DFT results

[rev-vdW-DF2] SnSTe (Pmna) (remark: doubtful: a label or description may not fit the structure that was computed): DOS within ~0.4 eV of E_F = 0.274 states/eV per atom, ΔE relative to the Aem2 configuration = -16.63 meV/atom
[DFT (LDA)] C2Cl4N3P (Cmcm), pressurized to 1 GPa: volume per atom = 16 A^3/atom
[DFT-HSE06] Ba2AgCuTe2F2 (P-4m2): volume per atom = 24 A^3/atom
[DFT-r2SCAN] Ba2SeH2 (I4/mmm): ΔH_f = -1.3 eV/atom
[DFT-PBEsol] NbGe (Immm), [100] axis strained uniaxially by +1.5%: theoretical band-gap energy = 0.0 eV
[DFT-PBEsol] FePd2Al3 (P4/mmm) (remark: without LO-TO splitting): maximum zone-center phonon frequency (no LO-TO splitting) = 362 cm-1
[rVV10] C4H10F4SiS2 (P2_1/c): electron effective mass m* = 1.38 m_0
[MGGAC] Y4CNS2 (P2/m), (001) plane strained biaxially by +1.6%: DOS within ~0.2 eV of E_F = 0.207 states/eV per atom
[DFT-PBEsol] VNbTiRu3 (P4mm): DOS within ~0.2 eV of E_F = 0.898 states/eV per atom
[DFT-PBEsol] NaAgC2N2 (R-3m): ΔH_f = 0.1 eV/atom
[WC] SrPtP6 (C2/m): volume per atom = 21 A^3/atom
[MACE-MPA-0 (machine-learned potential)] MgInMnCl6 (P312): ΔH_f = -1.4 eV/atom